## ScNaSi₂O₆ pyroxene
DFT (r2SCAN) results
3d orbital population per Sc atom (occupied states): 1.2
occupied Sc 3d band center relative to the valence band maximum: -2.69 eV
3p orbital population per Si atom (occupied states): 0.9
occupied Si 3p band center relative to the valence band maximum: -4.19 eV
2p orbital population per O atom (occupied states): 5.1
occupied O 2p band center relative to the valence band maximum: -2.37 eV

## Sr2Pt4GeSb3 [P-4m2]
DFT (r2SCAN) results
5d orbital population per Pt atom (occupied states): 9.2
normalized first moment of the occupied Pt 5d projected density of states about EF: -3.61 eV
4s orbital population per Ge atom (occupied states): 1.7
normalized first moment of the occupied Ge 4s projected density of states about EF: -8.48 eV
4p orbital population per Ge atom (occupied states): 2.9
normalized first moment of the occupied Ge 4p projected density of states about EF: -3.42 eV

## Al₄Sc₂Ba₆O₁₅ [P2/c]
DFT (r2SCAN) results
5p orbital population per Ba atom (occupied states): 5.9
occupied Ba 5p band center relative to the valence band maximum: -10.39 eV
3d orbital population per Sc atom (occupied states): 1.2
occupied Sc 3d band center relative to the valence band maximum: -2.33 eV
3p orbital population per Al atom (occupied states): 0.8
occupied Al 3p band center relative to the valence band maximum: -2.66 eV

## CrAu12Zn3 [P4/mmm]
DFT (r2SCAN) results
3d orbital population per Cr atom (occupied states): 5.0
normalized first moment of the occupied Cr 3d projected density of states about EF: -1.46 eV
5d orbital population per Au atom (occupied states): 9.8
normalized first moment of the occupied Au 5d projected density of states about EF: -4.75 eV
3d orbital population per Zn atom (occupied states): 10
normalized first moment of the occupied Zn 3d projected density of states about EF: -7.85 eV

## Bi₂InAu₉ [P-1]
DFT (r2SCAN) results
5d orbital population per Au atom (occupied states): 9.7
normalized first moment of the occupied Au 5d projected density of states about EF: -4.39 eV
5s orbital population per In atom (occupied states): 1.4
normalized first moment of the occupied In 5s projected density of states about EF: -5.74 eV
5p orbital population per In atom (occupied states): 2.2
normalized first moment of the occupied In 5p projected density of states about EF: -4.03 eV

## C30H28F4N12O6 [P-1]
r2SCAN+rVV10 results
2p orbital population per N atom (occupied states): 3.4
occupied N 2p band center relative to the valence band maximum: -4.37 eV
2p orbital population per F atom (occupied states): 5.3
occupied F 2p band center relative to the valence band maximum: -5.68 eV

## orthorhombic CoErO₃
r2SCAN+U results
5d orbital population per Er atom (occupied states): 1.2
occupied Er 5d band center relative to the valence band maximum: -3.23 eV
3d orbital population per Co atom (occupied states): 7.2
occupied Co 3d band center relative to the valence band maximum: -2.18 eV
2p orbital population per O atom (occupied states): 5.0
occupied O 2p band center relative to the valence band maximum: -2.68 eV

## Rb₂SbO₆H₅ [P-1]
DFT (r2SCAN) results
4p orbital population per Rb atom (occupied states): 6.0
occupied Rb 4p band center relative to the valence band maximum: -8.73 eV
5s orbital population per Sb atom (occupied states): 0.8
occupied Sb 5s band center relative to the valence band maximum: -8.28 eV
5p orbital population per Sb atom (occupied states): 1.2
occupied Sb 5p band center relative to the valence band maximum: -4.70 eV